formula & space group & case & method & average Poisson strain [%] \\
\hline
Ti2SnS3Se3 & No. 156 & -1.5% strain applied along the [1-100] axis & r2SCAN+rVV10 & 0.365 \\
Ca2H3Br & P-3m1 & +0.8% uniaxial strain along [0001] & hybrid DFT (HSE06) & -0.108 \\
MgPb3S2SeTe & No. 107 & -0.8% strain applied along the [110] axis & DFT (r2SCAN) & 0.268 \\
PbNiBiF & No. 129 & +1.5% strain applied along the [001] axis & DFT-PBEsol & -0.706 \\
Sc4IrNi2Zn & No. 166 & -0.5% strain applied along the [1-100] axis & DFT (r2SCAN) & 0.158 \\
Pd12AuSn3 & No. 123 & +1% strain applied along the [001] axis & DFT (r2SCAN) & -0.415 \\
LaAu2CdGa2 & No. 164 & -1.5% strain applied along the [0001] axis & DFT (r2SCAN) & 0.396 \\
Ru4FeAl3 & No. 123 & -0.75% strain applied along the [001] axis & DFT-PBEsol & 0.243 \\
AgCu & No. 123 & -1.5% strain applied along the [110] axis & DFT (r2SCAN) & 0.596 \\
RhCo4Ga5 & P4/mmm & +0.5% uniaxial strain along [001] & DFT-PBEsol & -0.198 \\
MgZn5Se2Te4 & No. 156 & +1.5% strain applied along the [1-100] axis & hybrid DFT (HSE06) & -0.420 \\
ordered GaTe0.5S0.5 & No. 160 & -1% strain applied along the [1-100] axis & HSE06+D3 & 0.236 \\
Al7As4Sb3 & R3 & +0.8% uniaxial strain along [0001] & hybrid DFT (HSE06) & -0.159 \\
ordered Bi2S0.5Se0.5Te2 & No. 160 & +1% strain applied along the [11-20] axis & r2SCAN+rVV10 & -0.335 \\
Ti4RuAu & No. 123 & +1.2% strain applied along the [001] axis & DFT (r2SCAN) & -0.392 \\
Y5Cu4Ga & No. 123 & +1.2% strain applied along the [001] axis & DFT (r2SCAN) & -0.332 \\
V2Se & P4/nmm & +0.8% uniaxial strain along [001] & r2SCAN+D3(BJ) & -0.060 \\
Fe4CoIn2 & No. 166 & -1.5% strain applied along the [0001] axis & DFT-PBEsol & 0.392 \\
AlAgF6 & No. 148 & -2% strain applied along the [0001] axis & DFT (r2SCAN) & 0.937 \\
hcp Co & P63/mmc & -0.8% uniaxial strain along [1-100] & DFT-PBEsol & 0.235 \\
NiAs-type NbS & No. 194 & -2.25% strain applied along the [11-20] axis & DFT (r2SCAN) & 0.754 \\
In5N4P & R3m & +1% uniaxial strain along [11-20] & DFT (r2SCAN) & -0.327 \\
β-Bi2O3 & - & +1% strain applied along the [110] axis & hybrid DFT (HSE06) & -0.138 \\
Hf2Pt2Co2ZnGa & No. 115 & +0.75% strain applied along the [110] axis & DFT-PBEsol & -0.445 \\
SrCd2As2 & No. 164 & +0.8% strain applied along the [0001] axis & DFT (r2SCAN) & -0.161 \\
CuCd2GaS4 & I-42m & -1% uniaxial strain along [001] & hybrid DFT (HSE06) & 0.388 \\
TaPt2Ni & No. 139 & +2% strain applied along the [001] axis & DFT (r2SCAN) & -0.689 \\
TaN & P-62m & +2% uniaxial strain along [1-100] & DFT (r2SCAN) & -0.493 \\
ordered AlP0.8Sb0.2 & No. 160 & +1.5% strain applied along the [0001] axis & hybrid DFT (HSE06) & -0.288 \\
NiS2 & No. 186 & -1.2% strain applied along the [11-20] axis & r2SCAN+D3(BJ) & 0.406 \\
Mg4Sc5Ni & No. 123 & +1% strain applied along the [001] axis & DFT (r2SCAN) & -0.341 \\
Cu2CdGeTe4 & No. 121 & +1% strain applied along the [001] axis & DFT (r2SCAN) & -0.360 \\